Computed values

At the r2SCAN meta-GGA level, tetragonal magnesium mercury sulfide (MgHgS2) (I-42d, no. 122) shows a density of 4.95 g/cc, a ΔE vs. competing phases of 36 meV atom⁻¹ and a cohesive energy per atom of 2.94 eV per atom.
At the r²SCAN+rVV10 level, Hg2ZnTe3 (Imm2) shows a density of 7.27 g/cc, a ΔE vs. competing phases of 6 meV atom⁻¹ and a cohesive energy per atom of 2.06 eV per atom.